DFT results

Calculations on Y4SiSeS2 (P2/m) with AM05 yield an average DOS within approximately ±0.2 eV of the Fermi level of 0.343 states/eV per atom.